compound	symmetry	theory	density of states within about 0.4 eV of the Fermi level [states/eV per atom]
Co<sub>3</sub>PdSi<sub>8</sub>	C2/m	PBEsol	0.283
SnPd4Te5Se5	P3m1	r2SCAN+rVV10	0.448